Computed values

At the GGA-PBEsol level, tetragonal MgIn2SnAs4 [I-42m, #121] shows a minimum optical phonon frequency ω_min at the Γ point (imaginary modes negative) of 52.97 1/cm.

At the HSE06 level, tetragonal Mg6CuAg [I4/mmm, #139] shows a minimum optical phonon frequency ω_min at the Γ point (imaginary modes negative) of 61.52 1/cm.

At the GGA-PBEsol level, orthorhombic PdAuCuIn [Pmmm, #47] shows a minimum optical phonon frequency ω_min at the Γ point (imaginary modes negative) of 77.12 1/cm, a dimensionless electron–phonon coupling λel-ph of 0.316 and an electron mean free path at room temperature of 14.54 nm.

At the vdW-DF2 level, tetragonal K2HgSiSe4 [I-42m, #121] shows a minimum optical phonon frequency ω_min at the Γ point (imaginary modes negative) of 28.47 1/cm.

According to HSE06, orthorhombic NbPd [Pmma, #51] has a minimum optical phonon frequency ω_min at the Γ point (imaginary modes negative) of 45.31 1/cm.

According to GGA-PBEsol, tetragonal CsNaCdSe2 [I-4m2, #119] has a minimum optical phonon frequency ω_min at the Γ point (imaginary modes negative) of 42.53 1/cm.

According to GGA-PBEsol, tetragonal CdAu2Al [P4/mmm, #123] has a minimum optical phonon frequency ω_min at the Γ point (imaginary modes negative) of -35.88 1/cm.

According to GGA-PBEsol, monoclinic MgV2O6 [C2/m, #12] (at p = 8 GPa) has a minimum optical phonon frequency ω_min at the Γ point (imaginary modes negative) of 180.0 1/cm, a mean phonon thermal conductivity κph at a temperature of 300 K of 7.151 W/m·K and a mean κ_lat of the monoisotopic crystal at room temperature of 7.171 W/m·K.

At the r²SCAN level, monoclinic Ca6Se3O2 [C2/m, #12] (ε_biax = +1% in the (001) plane) shows a minimum optical phonon frequency ω_min at the Γ point (imaginary modes negative) of 51.47 1/cm.

According to PET-MAD-S 1.6 (machine-learned potential), monoclinic Au2SiS3 [Cc, #9] has a minimum optical phonon frequency ω_min at the Γ point (imaginary modes negative) of 37.58 1/cm.

According to GGA-PBEsol, monoclinic Ag2ZnSiS2Te2 [C2, #5] has a minimum optical phonon frequency ω_min at the Γ point (imaginary modes negative) of 41.97 1/cm.

According to SevenNet-0 (machine-learned potential), Ca2LaNbO6 [C2/m] has a minimum optical phonon frequency ω_min at the Γ point (imaginary modes negative) of 38.87 1/cm.